{"formula": "otherwise H-saturated Si(110) surface", "case": "band of the Si-H stretch of SiH bonded to three Si (the lower in wavenumber of 2 such; one mode per cell) at the reacting site after the step GaCl3(g) → GaCl2* + Cl* (at two bonded surface atoms (bare Si and bare Si)), computational cell 1.3 nm² in area", "xc": "rev-vdW-DF2", "remark": "not checked against measurements; the product may have lower forms", "infrared intensity (per cell, field normal to the surface) [km/mol]": 5.8}
{"formula": "HfO2", "sg": "Pca21", "case": "Mg on Hf's site next to Ta on Hf's site, in its lowest form at each charge", "xc": "r2SCAN", "remark": "not checked against measurements", "relaxation volume (charge -1, Fermi level at the valence band top) [Å³]": -1.7, "relaxation volume (charge -1, Fermi level at the conduction band bottom) [Å³]": -3.5, "slope of the formation energy with tensile biaxial strain in the (001) plane (charge -1, Fermi level at the valence band top) [meV/%]": 53, "slope of the formation energy with tensile strain under uniaxial stress along [100] (charge -1, Fermi level at the valence band top) [meV/%]": 29}
{"formula": "bismuth interstitial in amorphous TiB2", "case": "starting positions at the largest voids, after relaxation, mean over sites", "xc": "RPBE on r²SCAN geometries", "remark": "the same calculation in r2SCAN missed its lab check; a learned potential made the glass; the glass settled further at some sites; single hops understate the barrier to diffusion", "barrier of the easiest single hop [eV]": 4.59}
{"formula": "β-Si3N4(0001) with 6.0 NH2 and 6.0 NH per nm², after 6.0 exchanges per nm² of NH2 for Cl", "case": "one impact of a neutral 25 eV Ar atom, incident along the normal, aimed at a point 0.1 Å from the highest Si atom, on a line that passes 1.00 Å from Cl 1.7 Å above the top and 0.10 Å from Si 0.1 Å below the top, slab at 0 K", "xc": "r²SCAN molecular dynamics", "remark": "not checked against measurements; one trajectory, not a mean", "number of the slab's bonds left broken": 0.00}
{"formula": "PtAl2", "sg": "Fm-3m", "case": "N interstitial, secondary low-energy site, 4-fold Al coordination of N, distorted Pt sublattice, 0.94 Å off the nearest ideal Pt site", "xc": "RPBE on rescaled r²SCAN geometries", "remark": "not checked against measurements; the lowest interstitial has a host atom off its site, which may take a high barrier to reach", "relative energy (above r2SCAN's most stable site, which has N next to 4 Al, host Pt displaced off the lattice sites; without zero-point energy) [eV]": 0.05}
{"formula": "SiCl4* → SiCl3* + Cl* over Si-terminated TaSi2(10-12) in the presence of 3.9 N(CH3)2 per nm²", "case": "slab area 1.53 × 10⁻¹⁴ cm² per cell", "xc": "rev-vdW-DF2", "remark": "this method missed its lab check on clean surfaces' barriers; the barrier may be too low, as DFT didn't follow the whole path", "activation barrier from the adsorbed reactant [eV]": 1.16, "energy of the transition state relative to the gas-phase reactant [eV]": 0.78}
{"formula": "MoSi2", "sg": "I4/mmm", "case": "chlorine trapped by the molybdenum vacancy, Cl at a site neighboring 5 Si", "xc": "RPBE on rescaled r²SCAN geometries", "remark": "not checked against measurements", "binding energy of interstitial Cl to the vacancy (positive if they attract, without zero-point energy) [eV]": 5.32, "binding energy of interstitial Cl to the vacancy (positive if they attract, with zero-point energy from r2SCAN) [eV]": 5.34}
{"formula": "monoclinic Ga2O3", "case": "Al-for-Ga substitution paired with an O-site vacancy, with the O site 3-coordinated by Ga (⟨d⟩ = 1.91 Å) and the Ga site 6-coordinated by O (⟨d⟩ = 2.00 Å), net spin moment 0 μ_B at q = +2, 1 μ_B at q = +1, q = +2 metastable", "xc": "HISS", "remark": "one charge is never the lowest (negative U); the pair isn't bound at some charges; from an extrapolated curve; such values missed their lab check", "relaxation energy (charge +1, from the geometry of charge +2) [eV]": 2.19}
{"formula": "amorphous SiOCN with 11% H (modelled as Si40O40N18C10H14)", "case": "reaction Si-C + HBr → Si-Br + H-C of one molecule with one Si-C bond, at one 1.88 Å bond picked as typical, with the attacked Si bonded to 2 O, 1 N and 1 C, and the leaving C to 2 H and 2 Si at angles of 106°, 106° and 129° to the bond, in the product", "xc": "r²SCAN+rVV10", "remark": "the glass is a bond-switching model", "distance from the attacked Si to the leaving C [Å]": 2.79, "distance from the attacked Si to the molecule's Br [Å]": 2.33, "distance from the molecule's Br to the transferred H [Å]": 2.68, "distance from the leaving C to the transferred H [Å]": 1.09}
{"formula": "amorphous InZnO_x (In/Zn = 2/1)", "case": "In atom (with a share of the trapped electrons; neighbours O at 2.09, 2.14, 2.17 and 2.31 Å; nearest metal In at 2.83 Å; 2.7 Å from the defect) at interstitial H (charge -1; as a hydroxyl; nearest metals Zn at 2.4 Å, In at 2.6 Å, In at 2.7 Å, Zn at 2.8 Å and In at 2.9 Å)", "xc": "LAK ΔSCF on r²SCAN geometries", "remark": "not checked against measurements; a learned potential made the glass; it may ionize in a larger cell; metals trap two of the electrons, and in HSE06 such forms are almost never as stable as charge +1; includes a lasting rearrangement of the glass; without the cell's charged background, about 0.2 eV higher per unit of positive charge", "core-level In 3d binding-energy shift (relative to its element's mean in the defect-free film) [eV]": -0.39}
{"formula": "interstitial O near the interface of amorphous Al2O3 on amorphous InGa3Zn2O8", "case": "3.6 Å into the amorphous Al2O3 from interface 1, bonded to 1 Al + 1 O at charge +1, bonded to 4 Al at charge -2", "xc": "TASK", "remark": "one site in one model; the same calculation in HSE06 missed its lab check", "transition level above valence band of amorphous InGa3Zn2O8 (0/-2) [eV]": 1.19}
{"formula": "Ge(100)-(2×1), with one H on each dimer atom", "case": "Ti atom (in C6H18N3Ti; bonded to 3 N, and to Ge of the surface) of the adsorbed product of the step Ge-H* + Ti(NMe2)4 → Ge-Ti(NMe2)3* + HNMe2, coverage 0.78 per nm²", "xc": "HSE06 ΔSCF on r²SCAN+rVV10 geometries", "remark": "not checked against measurements; the product may have lower forms; less sure, as electrons probably drifted into a level that the hole pulls down; less sure for a transition metal in a compound", "core-level Ti 2p3/2 binding-energy shift (relative to Ti bonded to 4 N in gaseous Ti(NMe2)4) [eV]": -0.56}
{"formula": "single Au atom adsorbed on monolayer hexagonal BN", "xc": "HSE06//r²SCAN+rVV10", "remark": "the same calculation in r2SCAN+rVV10 missed its lab check on barriers", "hopping diffusion barrier in the easiest direction [eV]": 0.016}
{"formula": "gaseous MoO2(NH2)2", "case": "name: diamidodioxomolybdenum", "xc": "binary-encounter-Bethe (BEB) theory on G0W0 levels//ωB97X-D3(BJ)", "remark": "not checked against measurements", "peak total electron-impact ionization cross section [Å²]": 13.3, "electron energy at the peak of the ionization cross section [eV]": 85}
{"formula": "Pd2Si", "sg": "P-62m", "case": "Be interstitial", "xc": "r2SCAN", "remark": "not checked against measurements", "solution energy (against bulk Be) [eV]": -0.12}
{"formula": "α-AlF3(01-12) at its fivefold-coordinated site", "case": "reaction Al(CF3COO)* + 2 F* → Al vacancy + AlF2(CF3COO)(g) at a top Al atom (originally bonded to 5 F), periodic surface cell, 1.92 nm² in area", "xc": "RPBE//r²SCAN+rVV10", "remark": "not checked against measurements", "desorption energy of the etch product [eV]": 3.53}
{"formula": "amorphous In-Ga-Zn oxide (In:Ga:Zn = 2:3:1)", "case": "In atom (bonded to 6 O; 3.50 Å from the defect) at an O vacancy with one H 2.0 Å away (charge -1; as H on metal; the missing O was bonded to 1 In and 2 Ga; the metals nearest to the vacant site are In at 1.5 Å, Ga at 2.0 Å, Ga at 2.6 Å, Zn at 3.3 Å and Ga at 3.4 Å)", "xc": "r2SCAN", "remark": "such values missed their lab check, which had only other elements; a learned potential made the glass; it may ionize in a larger cell; metals trap two of the electrons, and in HSE06 such forms are almost never as stable as charge +1", "quadrupole coupling C_Q of ¹¹⁵In [MHz]": -102, "field-gradient asymmetry η": 0.67}
{"formula": "SiO2(101) (α-cristobalite, 4.9 single silanols/nm²)", "case": "gain peak (mostly the O-H stretch of weakly hydrogen-bonded OH bonded to Si; the higher in wavenumber of 2 such) in the infrared difference spectrum (after less before, reacting groups only, field normal to the surface, 20 cm-1 line width) of the step O-MoCl4* + BEt3 → O-MoEtCl3* + BEt2Cl (earlier: MoCl5 binds at O-H and loses Cl as HCl), computational cell 1.6 nm² in area", "xc": "r²SCAN+rVV10", "remark": "not checked against measurements; the product may have lower forms", "infrared intensity gained (per cell, as that of one line of the same height) [km/mol]": 130}
{"formula": "single Co adatom on Pd(1 ML, pseudomorphic)/Cu(100)", "xc": "r²SCAN+rVV10", "remark": "this method missed its lab check on metal adatoms; the adatom is partly embedded, or the surface buckles under it; the added element's arrangement is assumed", "adsorption energy from the free atom (negative if bound) [eV]": -3.870}
{"formula": "addition reaction RuOF4 + SiH2Cl2 → Ru(SiH2ClO)ClF4 in the gas phase", "xc": "r²SCAN-D4//ωB97X-D3(BJ)", "remark": "not checked against measurements; spin-contaminated; part of the path wasn't followed, so the barrier may be higher", "activation enthalpy at 298 K (from separated reactants, singlet path) [kJ/mol]": 96.9}
{"formula": "wurtzite GaN", "sg": "P6_3mc", "case": "B-for-Ga substitution paired with a Li-for-Ga substitution, charge -1, spin 1/2, about C1 symmetry, nucleus: Li with 3 N at 1.95 to 1.96 Å, part of the defect, 2.56 Å from the atom with the most spin", "xc": "DD-PBE0 on HSE06 geometries", "isotropic ⁷Li hyperfine coupling a [MHz]": -4.56, "axial ⁷Li hyperfine coupling b (A∥ = a + 2b) [MHz]": 2.08, "quadrupole coupling eQVzz/h of ⁷Li [MHz]": -0.40, "net spin on the atom (in its Voronoi cell) [electrons]": 0.016}
{"formula": "CoCl2(ad) → CoCl(ad) + Cl(ad) on Co/Si-terminated CoSi(100) precovered with N(CH3)2 at 3.4 × 10¹⁴ cm⁻²", "case": "slab area 1.17 × 10⁻¹⁴ cm² per cell", "xc": "harmonic transition-state theory on RPBE//rev-vdW-DF2", "log10 of the forward rate constant in s⁻¹ (200 °C)": 9.1, "log10 of the forward rate constant in s⁻¹ (300 °C)": 9.8, "log10 of the forward rate constant in s⁻¹ (400 °C)": 10.3, "log10 of the backward rate constant in s⁻¹ (300 °C, per site at unit coverages)": 3.3, "log10 of the reaction probability per collision from the gas (300 °C, if the layer doesn't block it)": 0.0}
{"formula": "aqueous cleavage of the Si-H bond of Si-H at a corner of a ten-atom cage cut from silicon and capped with H, as on a (111) face (a cluster model of silicon) by acid hydrolysis with H3O⁺", "case": "microsolvated by 3 additional H2O, c(etchant) = 1 mol/L, direct path without an adduct", "xc": "ωB97M-V/C-PCM//B3LYP-D4", "remark": "this method missed its lab check; probably too high, as the hydronium must stay beside the bond", "Gibbs energy of the reactant complex relative to the separated reactants (25 °C) [kJ/mol]": 40.8, "Gibbs energy of the transition state relative to the separated reactants (Si-O forms, Si-H breaks and 2 H transfers, 25 °C) [kJ/mol]": 197.2, "Gibbs energy of the product complex relative to the separated reactants (25 °C) [kJ/mol]": 4.0}
{"formula": "the reaction Pt(CH3)2(CO)2* → Pt(CH3)(CO)2* + CH3* on Si-terminated PtSi(011) (axes b < a < c) precovered with 17.7 Pt per nm²", "case": "1.58 nm² cell", "xc": "r²SCAN+rVV10//rev-vdW-DF2", "remark": "the same calculation in rev-vdW-DF2 missed its lab check on clean surfaces' barriers; the clean surface's value is doubtful", "energy of the transition state less that on the clean surface, both relative to the gas [eV]": -0.90}